Computed values

- gaseous IrCp(CNMe), name: (cyclopentadienyl)(methyl isocyanide)iridium: binary-encounter-Bethe (BEB) theory on G0W0 levels//ωB97X-D3(BJ) (remark: not checked against measurements; a ground state's spin is unsure) electron-impact ionization rate coefficient (Maxwellian electrons, kT = 2 eV) 2.9e-15 m³/s, electron-impact ionization rate coefficient (Maxwellian electrons, kT = 3 eV) 1.4e-14 m³/s, electron-impact ionization rate coefficient (Maxwellian electrons, kT = 5 eV) 6.1e-14 m³/s, electron-impact ionization rate coefficient (Maxwellian electrons, kT = 10 eV) 2.4e-13 m³/s
- non-crystalline In–Ga–Zn oxide with [In]:[Ga]:[Zn] = 3:1:1, Zn atom (bonded to 5 O at 2.03 to 2.22 Å), quenched, defect-free, sample ID 6: r2SCAN (remark: such values missed their lab check; a learned potential made the glass) quadrupole coupling C_Q of ⁶⁷Zn 16.2 MHz, field-gradient asymmetry η 0.27
- alpha-quartz GeO2 (space group P3121), Y on Ge's site next to interstitial H, charge +1, spin 1/2, about C1 symmetry, nucleus: O with 1 Ge at 1.79 Å and 1 Y at 3.03 Å, with the most spin: r2SCAN on HSE06 geometries (remark: a lower, rearranged state exists; in a test radical the isotropic part was over 25% off the all-electron value) isotropic ¹⁷O hyperfine coupling a -93.7 MHz, axial ¹⁷O hyperfine coupling b (A∥ = a + 2b) -134 MHz
- a single F adatom on Ag(100): PBEsol (remark: not checked against measurements) adsorption energy from the free atom (negative if bound) -3.981 eV